Task: estimate the HSE06 result for 1T-hafnium(IV) telluride (remark: doubtful).
Answer: D(E) averaged from about 0.4 eV below to about 0.4 eV above E_F 0.128 states/eV per atom

Task: estimate the HSE06 result for TaW2MoSi8 (C2/m).
Answer: D(E) averaged from about 0.4 eV below to about 0.4 eV above E_F 0.169 states/eV per atom